Calculated properties

formula	symmetry	theory	energy of mixing ΔE_mix (reference states: W3MoS5Se3 and W3MoS5Te3, both in space group Pm) [meV per atom]
W3MoS5TeSe2	Pm	rev-vdW-DF2	1.576